DFT results

The (10-3) surface of As3TeSe6 [P21/m] was studied in r2SCAN+rVV10 (remark: perhaps lowered by a distortion), where its surface energy equals 0.21 J/m².
Within DFT (r2SCAN), the (10$\bar{1}$2) face of GdAl$_{2}$Si$_{2}$ [P$\bar{3}$m1, no. 164] is found to have a surface energy of 0.90 J/m².
Within DFT (r2SCAN), the (0 2 1) face of Ti$_{2}$VPt$_{5}$ [Ibam, no. 72] is found to have a surface energy of 1.94 J/m².
Within r2SCAN+rVV10, the (0001) face of PbSc$_{2}$I$_{2}$ [R$\bar{3}$m, no. 166] is found to have a surface energy of 0.12 J/m².
Cu2HgSnTe4(101) [I-4] was studied in r2SCAN+rVV10, where its surface energy equals 0.47 J/m².
Within DFT (r2SCAN), the (1 0 1) face of LiSrAs [Pnma, no. 62] is found to have a surface energy of 0.75 J/m².
Within DFT (r2SCAN), the (401) surface of K4Au8Ga [C2/m] is found to have a surface energy of 0.53 J/m².
The (01$\bar{1}$2) face of MgNi$_{6}$Si$_{4}$ [R$\bar{3}$m, no. 166] (no spin) was studied in DFT (r2SCAN), where its surface energy equals 1.41 J/m².